DFT results

Mo(CH3NCH2)(N(CH3)2)3 adsorbed on Mo/N-terminated β-Mo2N(001) / rev-vdW-DF2 / intra-adsorbate C–H bond length 1.16 Å / longest Mo-N bond length in the adsorbate 2.23 Å / longest C-N bond length in the adsorbate 1.47 Å
cyclo[CH2CH2CH2CH2CH2CH2CH2CH2]* → cyclo[CH2CH2CH2CH2CH2CH2CH2CH]* + H* on Ir(211) / rev-vdW-DF2 / r(C···H) of the scissile bond in the transition structure 1.52 Å / imaginary frequency of the transition state (magnitude, rigid slab) 761 cm⁻¹ / Bader charge on the adsorbate in the transition state (net) 0.08 e / zero-point vibrational energy correction to the forward reaction barrier -0.10 eV
amorphous In-Ga oxide (In:Ga = 3:1), O atom (bonded to 3 Ga; 2.64 Å from the defect) at an O vacancy holding two H (charge 0; as two H on metals; the missing O was bonded to 1 In and 2 Ga; nearest metals Ga at 1.8 Å, In at 2.2 Å, Ga at 2.5 Å, Ga at 2.9 Å and Ga at 3.5 Å) / HSE06 on r2SCAN geometries (remark: such values missed their lab check; a learned potential made the glass) / ¹⁷O quadrupole coupling constant (C_Q) 6.35 MHz
am-InGaZnO4, O atom (neighbours Ga at 1.82 Å (which has 4 O), Zn at 1.95 Å (4 O), In at 2.12 Å (6 O); 3.06 Å from the defect) at an O vacancy holding one H (charge -1; as H on metal; the missing O was bonded to 1 In and 3 Ga; nearest metals Ga at 2.0 Å, Ga at 2.2 Å, Ga at 2.5 Å, In at 2.5 Å and In at 2.9 Å) / LAK on r2SCAN geometries (remark: such values missed their lab check; a learned potential made the glass; metals trap two of the electrons, and in HSE06 such forms are almost never as stable as charge +1) / ¹⁷O quadrupole coupling constant (C_Q) 3.74 MHz / quadrupolar asymmetry 0.25
an isolated pair of neutral H and P atoms, lowest electronic state found, spin-unrestricted / scalar-relativistic r2SCAN / mean-square total spin ⟨S²⟩ at a distance of 0.6 Å 2.01 / mean-square total spin ⟨S²⟩ at a distance of 0.7 Å 2.01 / mean-square total spin ⟨S²⟩ at a distance of 0.8 Å 2.01 / mean-square total spin ⟨S²⟩ at a distance of 0.9 Å 2.01 / mean-square total spin ⟨S²⟩ at a distance of 1 Å 2.01 / mean-square total spin ⟨S²⟩ at a distance of 1.1 Å 2.01
the gas-phase reaction Ta(NEt)Me3 → Ta(NEt)Me2 + Me / PBE0-D3(BJ) / BDE_298 332.6 kJ mol⁻¹ / reaction entropy at 298 K and 1 bar 150 J/(mol K)
gaseous B(OH)2⁻, singlet, anion of: dihydroxoboron / ωB97X-D3(BJ) / Hirshfeld charge on B -0.47 e / q_Hirshfeld per OH ligand -0.26 e
cluster of 4 Ru atoms on the clean β-Si3N4(0001) surface, lowest total energy among the structures sampled, no cluster-surface reaction / rev-vdW-DF2 (remark: the same calculation in r2SCAN+rVV10 missed its lab check; an atom lies within the surface; the surface is metastable, as it has a lower form) / energy to remove one atom from the cluster as an isolated adatom 0.06 eV
am-In2O3, O atom (bonded to 3 In at 2.04 to 2.24 Å), pristine, quenched model 2 / r2SCAN with semicore states (remark: such values missed their lab check; a learned potential made the glass) / ¹⁷O quadrupole coupling constant (C_Q) -3.99 MHz
gas-phase dissociation ZrCl2(NEtMe)⁻ → ZrCl(NEtMe) + Cl⁻ / ωB97M-V//ωB97X-D3(BJ) (remark: not checked against measurements; a ground state's spin is unsure) / dissociation energy (T = 0 K) 2.69 eV
rutile TiO2 supercell (8 formula units) with 2 V substituting for Ti and 2 N for O, lowest in energy of the arrangements tried, relaxed to σ_ij = 0, P1 space group, indexed on the ideal rutile cell with a ≤ b / DFT-PBEsol (remark: not checked against measurements) / a-axis lattice constant 4.602 Å / unit-cell dimension b 4.611 Å / cell parameter along the c axis 2.930 Å / V_f.u. 31.08 Å^3 / max(abs(α − 90°), abs(β − 90°), abs(γ − 90°)) 0.4 degrees
first intermediate in the aqueous cleavage of the Si-N bond of Si(OH)3-N(CH3)2 (a cluster model of SiCN) by water (helped by H3PO4), 3 further explicit waters, etchant at 1 mol/L, associative path; at this point: adduct / B3LYP-D4/C-PCM / internuclear distance of the scissile Si–N bond to the leaving group 1.989 Å
monoclinic (P21/c) HfO2 with uncompensated vacancies on 1.56% of the O sites, stress-free, Hf32O63 cell / r2SCAN+rVV10 / mean Born dynamical charge of Hf 5.10 e / mean Born dynamical charge of O -2.59 e
amorphous indium-zinc oxide (1:1 In:Zn), H atom (neighbours Zn at 1.70 Å (which has 5 O), In at 2.07 Å (4 O), In at 2.43 Å (5 O); nearest O at 2.40 and 2.41 Å) with the most spin in its sphere at interstitial H (charge 0; as H on metal; nearest metals Zn at 1.7 Å, In at 2.1 Å, In at 2.4 Å, In at 3.0 Å and In at 3.3 Å) / LAK on r2SCAN geometries (remark: a learned potential made the glass; the structure isn't a minimum in HSE06; this form is never the stable one in HSE06) / s contribution to the local spin moment in the PAW sphere 0.152 electrons
SiO2 (amorphous, Si-CH3 coverage 4.1 nm⁻²), surface Si atom (bonded to 4 O; 2.2 Å below the adsorbate-free surface's top heavy atom) beside reacted acetylacetone (enol) (turned into C6H11O2 (with CH3 from the slab, on Si)), surface coverage 0.69 nm⁻² / r2SCAN on r2SCAN+rVV10 geometries (remark: one small patch, and a learned potential made the glass; other products may be lower) / ground-state QTAIM charge of Si 3.23 e / final-state partial charge on Si from Bader analysis, including the charge of the core hole 3.49 e
bare Si(100), with buckled dimers (p(2×2)), surface Si atom (bonded to 3 Si, and to Cl of the adsorbate; 0.3 Å below the adsorbate-free surface's top heavy atom; one of 2 alike) beside reacted Cl2 (split into 2 × Cl (on Si)), coverage 0.85 per nm² / r2SCAN ΔSCF on r2SCAN+rVV10 geometries (remark: other products may be lower) / BE(Si 2p3/2) relative to E_vac of the surface prior to adsorption (single-line experimental calibration) 105.02 eV / Si 2p3/2 BE shift from the substrate signal 0.78 eV / Si 2p3/2 BE shift from the substrate line (initial-state part only) 0.55 eV / screening component of the substrate-referenced silicon 2p3/2 binding-energy shift 0.23 eV